- Sr2CaCr3Ni3P6 [#22]: MACE-MPA-0 (machine-learned potential) transverse speed of sound in a polycrystal 2.526 km/s, elastic Debye temperature 325.6 K
- ordered Cs0.25K0.75Au [#229]: AM05 transverse speed of sound in a polycrystal 1.134 km/s, elastic Debye temperature 118.6 K
- Zr2Nb3TaGe4 [#6]: SevenNet-l3i5 (machine-learned potential) transverse speed of sound in a polycrystal 2.643 km/s, elastic Debye temperature 337.1 K
- Co4PdNi [P3m1]: GGA-PBEsol transverse speed of sound in a polycrystal 3.204 km/s, elastic Debye temperature 476.3 K
- Sc10CoNi [#2]: SevenNet-0 (machine-learned potential) transverse speed of sound in a polycrystal 1.935 km/s, elastic Debye temperature 233.9 K
- LuScNi2Ga4 [#38]: r2SCAN meta-GGA transverse speed of sound in a polycrystal 2.884 km/s, elastic Debye temperature 380.4 K
- Ta2Mo4C5 [#1]: PET-MAD-S 1.6 (machine-learned potential) transverse speed of sound in a polycrystal 3.275 km/s, elastic Debye temperature 479.3 K
- Ta2NbMo9 [#71]: r2SCAN meta-GGA transverse speed of sound in a polycrystal 3.116 km/s, elastic Debye temperature 410.8 K
- Pu4SeS3 [Pm-3m]: MACE-MPA-0 (machine-learned potential) transverse speed of sound in a polycrystal 2.135 km/s, elastic Debye temperature 248.5 K
- Nb4Mn4Ni4Al3Ga [#215]: PET-OMat-S (machine-learned potential) transverse speed of sound in a polycrystal 2.759 km/s, elastic Debye temperature 388.2 K
- V6Fe7 [#166]: GGA-PBEsol (remark: doubtful) transverse speed of sound in a polycrystal 3.897 km/s, elastic Debye temperature 574.2 K
- Ag2CdSiS3Se [Cm]: GGA-PBEsol transverse speed of sound in a polycrystal 1.881 km/s, elastic Debye temperature 224.4 K